DFT results

amorphous InGaZnO4 (cooled at 270 K/ps), defect-free, quenched sample 7; HSE06 ΔSCF on r2SCAN geometries (remark: such values missed their lab check; a learned potential made the glass); offset of the average oxygen 1s minus indium 3d binding-energy difference from the crystalline In2O3 value -0.01 eV; shift in mean XPS binding energy difference (O 1s − Ga 2p), referenced to crystalline β-phase Ga2O3 -0.27 eV; offset of the average oxygen 1s minus zinc 2p binding-energy difference from the crystalline ZnO value -0.32 eV